Calculated properties

Within DFT (PBEsol), Ir incorporated on the Si sublattice (Ir_{Si}) (site 2 of 2) in kyanite (Al₂SiO₅) (site fraction 1/4) is found to have a calculated energy separation between the highest filled and lowest empty states of 0.612 eV.
Tl incorporated on the Sn sublattice (Tl_{Sn}) in rocksalt stannous selenide (site fraction 1/16) was studied in hybrid DFT (HSE06), where its calculated energy separation between the highest filled and lowest empty states equals 0.000 eV.
Ag incorporated on the Hg sublattice (Ag_{Hg}) (site 6 of 7) in Hg₇Se₃Te₄ (Cm, monoclinic) (site fraction 1/21) was studied in DFT (r2SCAN), where its calculated energy separation between the highest filled and lowest empty states equals 0.000 eV.
Within hybrid DFT (HSE06), W incorporated on the Bi sublattice (W_{Bi}) (next to 3 S) in sulphotsumoite (Bi₃Te₂S) (16.7% W-doped) is found to have a calculated energy separation between the highest filled and lowest empty states of 0.130 eV, a net spin magnetic moment per cell of 2.985 μB and a maximum site-projected spin moment of 2.349 μB.
Rh₆Sn₆SbS₅ (P1̄, triclinic) (middle one of the dopant pairs) was studied in DFT (r2SCAN), where its calculated energy separation between the highest filled and lowest empty states equals 0.000 eV.
In6NP2As3 (P1) was studied in hybrid DFT (HSE06), where its calculated energy separation between the highest filled and lowest empty states equals 0.088 eV.
Within hybrid DFT (HSE06), Ru incorporated on the Ga sublattice (Ru_{Ga}) (site 2 of 3) in In₅Ga₃P₄As₄ (Cm, monoclinic) (site fraction 1/6) is found to have a calculated energy separation between the highest filled and lowest empty states of 0.000 eV.
Within optB86b-vdW, neutral Te on the Hg site (Te_{Hg}) (next to 2 S and 2 Te) in Hg₃STe₂ (Cm, monoclinic) (cell size N_atoms = 36) is found to have a calculated energy separation between the highest filled and lowest empty states of 0.000 eV.